DFT results

With r2SCAN+rVV10, we obtain for the band of the antisymmetric deformation of CH3 bonded to three Mo (mixed with the umbrella of CH3 bonded to three Mo; the lower in wavenumber of 2 such; one mode per cell) at the reacting site after the step OMe* → O* + CH3* (earlier: OMe is adsorbed alone) on bare Mo(110) surface (lateral cell size 1.1 nm²) (remark: such values missed their lab check in r2SCAN+rVV10; the product may have lower forms) a harmonic wavenumber of 1266 cm⁻¹ and a harmonic frequency of the deuterated isotopologue (D replacing H) of 920 cm⁻¹.

With rev-vdW-DF2, we obtain for the band of the bend of OH bonded to Si (mixed with the Si-O stretch of OH bonded to Si; motion of the slab's own bonds; the lower in wavenumber of 2 such; one mode per cell) at the reacting site before the step O-SiMe3* + Al2Me6 → O-Al2Me5* + SiMe4 (earlier: SiMe3(NMe2) binds at O-H and loses NMe2 as HNMe2) on α-cristobalite SiO2(101) with 4.9 single silanols per nm² (1.6 nm² cell) (remark: such values missed their lab check in r2SCAN+rVV10) a harmonic wavenumber of 866 cm⁻¹.

Calculations on the band of the symmetric Ru-F stretch of F bonded to three Ru (2 modes per cell) at the reacting site after the step WF5* → WF4* + F* (earlier: WF6 dissociates at its bond to F) on bare Ru(0001) surface (lateral cell size 1.0 nm²) with DFT (PBEsol) (remark: such values missed their lab check in r2SCAN+rVV10; the product may have lower forms) yield a harmonic vibrational frequency (intensity-weighted average) of 387 cm⁻¹.

With rev-vdW-DF2, we obtain for the band of the Si-N stretch of N bonded to two C and Si (one mode per cell) at the reacting site before the step O-H* + O-SiMe2(NMe2)* → (O)2SiMe2* + HNMe2 (earlier: SiMe2(NMe2)2 binds at O-H and loses NMe2 as HNMe2) on hydroxylated α-Al2O3(0001) with a bridging OH density of 15.3 nm⁻² (lateral cell size 1.4 nm²) (remark: such values missed their lab check in r2SCAN+rVV10; less sure, as it couples to atoms that were held) a harmonic wavenumber of 598 cm⁻¹.

Calculations on a substitutional boron impurity at the gallium site paired with the nitrogen vacancy in GaN (charge +1, C3v symmetry, local vibrational mode: the 2nd highest of 5, mostly of atoms other than the defect's B) with PBEsol at r2SCAN's lattice yield a harmonic wavenumber of 787 cm⁻¹.

With DFT (PBEsol), we obtain for the band of the bend of GeH bonded to three Ge (10 modes per cell) at the reacting site before the step Ge-H* + SiMe3(NMe2) → Ge-SiMe3* + HNMe2 on H-passivated Ge(111) surface with one H bonded to each top-layer Ge (lateral cell size 1.2 nm²) a harmonic vibrational frequency (intensity-weighted average) of 540 cm⁻¹.

With DFT (PBEsol), we obtain for the band of the Si-N stretch of NH2 bonded to Si (mixed with the wag of NH2 bonded to Si; the lower in wavenumber of 2 such; one mode per cell) at the reacting site before the step N-H* + SiMe3(NMe2) → N-SiMe3* + HNMe2 on amorphous Si3N4 with 4.3 NH2 and 4.3 NH per nm² (1.2 nm² cell) (remark: such values missed their lab check in r2SCAN+rVV10; one small patch, and a learned potential made the glass) a harmonic wavenumber of 763 cm⁻¹.

With r2SCAN+rVV10, we obtain for the band of the bend of OH bonded to Ga and In (the higher in wavenumber of 2 such; one mode per cell) at the reacting site before the step O-MoO2Cl* + H2O → O-MoO2(OH)* + HCl (earlier: MoO2Cl2 binds at O-H and loses Cl as HCl) on a-InGaZnO4 with 6.9 surface OH sites per nm² (lateral cell size 1.2 nm²) (remark: such values missed their lab check in r2SCAN+rVV10; one small patch, and a learned potential made the glass) a harmonic wavenumber of 1107 cm⁻¹ and a harmonic frequency of the deuterated isotopologue (D replacing H) of 815 cm⁻¹.

Calculations on the band of the bend of CH bonded to two C (mixed with the C-C stretch of CH bonded to two C; bend of CH bonded to two C and Ru; the 3rd highest in wavenumber of 6 such; one mode per cell) at the reacting site after the step RuCp2 → Ru(C5H5)* + C5H5* on bare Al(111) surface (lateral cell size 1.1 nm²) with rev-vdW-DF2 (remark: such values missed their lab check in r2SCAN+rVV10; the product may have lower forms) yield a harmonic wavenumber of 1048 cm⁻¹.

Calculations on a substitutional nitrogen impurity at the phosphorus site paired with a substitutional silicon impurity at the gallium site in GaP (charge 0, C3v symmetry, local vibrational mode: the highest of 2, shared by the defect's N and Si) with PBEsol at r2SCAN's lattice yield a harmonic wavenumber for a supercell of 64 lattice sites with single-k-point sampling of 551 cm⁻¹.

With HSE06 at r2SCAN's lattice, we obtain for a substitutional germanium impurity at the zirconium site paired with a substitutional silicon impurity at the zirconium site in monoclinic ZrO2 (charge +1, C1 symmetry, local vibrational mode: the highest of 3, mainly a stretch of O-Si) (remark: its lab check passed, but had no case like this) a harmonic wavenumber of 953 cm⁻¹.

Calculations on the band of the skeletal bend at C bonded to Co, Ir and O (mixed with the skeletal bend at Co bonded to six C and three Ir; skeletal bend at Ir bonded to C, Co and 9 Ir; the 2nd highest in wavenumber of 3 such; one mode per cell) at the reacting site after the step CoCp(CO)2 → Co(C5H5)(CO)* + CO* on bare Ir(111) surface (lateral cell size 1.0 nm²) with rev-vdW-DF2 (remark: such values missed their lab check in r2SCAN+rVV10; the product may have lower forms) yield a harmonic wavenumber of 440 cm⁻¹.